the reaction Ti(NH2)CpCl2* → TiCp(NH)Cl2* + H* on N/Ti-terminated TiN(100) by rev-vdW-DF2 (remark: this method missed its lab check; further bonds break past the saddle) → activation energy (E_a) relative to the adsorbed reactant state 1.20 eV
OH-terminated m-HfO2(-111) (terminal OH: 2.3 nm⁻², bridging OH: 2.3 nm⁻²), Cl atom (in Cl2Hf; bonded to Hf, and to Hf of the surface) of the adsorbed product of the step O-H* + O-HfCl3* → (O)2HfCl2* + HCl (earlier: HfCl4 binds at O-H and loses Cl as HCl), surface coverage 0.76 nm⁻² by r2SCAN ΔSCF on r2SCAN+rVV10 geometries (remark: its lab check passed, but had no case like this; the product may have lower forms) → Cl 2p3/2 BE (vs. E_vac of the adsorbate-free surface, one-point calibration to experiment) 204.63 eV
Σ3 (112)[1-10] symmetric tilt CSL boundary in CsCl-type NiAl with Ni substituted by Al, antisite atoms at a planar density of 1 per 0.80 nm² by r²SCAN (remark: not checked against measurements) → lowest segregation energy, referenced to a substitutional site in bulk NiAl (negative values favour segregation) -0.50 eV
the gas-phase reaction Si(NMe2)(OiPr)3 → Si(NMe2)(OiPr)2 + OiPr by ωB97M(2)//PBE0-D3(BJ) (remark: not checked against measurements) → bond-breaking enthalpy at 298 K 525.5 kJ mol⁻¹
bare Co(0001), surface Co atom (bonded to 9 Co, and to Si and Cl of the adsorbate; 0.2 Å above the adsorbate-free surface's top heavy atom; one of 3 alike) beside reacted Si2Cl6 (split into Cl3Si2 (on Co) and 3 × Cl (on Co)), coverage 1.19 per nm² by PBEsol ΔSCF on r2SCAN+rVV10 geometries (remark: its lab check passed, but had no case like this; its calibration, in a metal, may not carry over; other products may be lower; about the mean of a spin-split line) → binding energy of the Co 2p3/2 photoemission line (zero at the Fermi level, calibrated using one measured line) 778.16 eV
MoS2 (space group P63/mmc), cleavage on the (0001) plane, 2H polytype, cut between atomic planes 3.10 Å apart, with S outermost on both sides by rev-vdW-DF2 on rescaled r2SCAN+rVV10 geometries (remark: not checked against measurements) → Griffith work of fracture after relaxation in a 1×1 in-plane cell (both fracture surfaces together) 0.380 J/m^2, unrelaxed work of separation (both surfaces combined) 0.380 J/m^2, critical cleavage stress σ_c (rigid blocks, estimated at the separation where the r2SCAN+rVV10 stress peaks) 1.88 GPa
one F atom replacing one O atom in amorphous In-Ga-Zn oxide (In:Ga:Zn atomic ratio 2:1:1), O site with original O–In bond lengths of 2.10, 2.17, 2.19 and 2.38 Å, E_F at the CBM, referenced to ½F2 and ½O2 by HSE06 (remark: a learned potential made the glass; not checked against measurements; one site in one model) → formation energy of the defect in the +1 charge state -0.67 eV
[Hf(H2NSO3)(OH)3(H2O)2](aq), octahedral, singlet, ligand bound by 1 sulfuryl O; ligand, in any protonation state: sulfamate by ωB97M-V/SMD//B3LYP-D4 with 12 explicit outer waters → sum of IAO charges on the outer-shell water molecules -0.02 e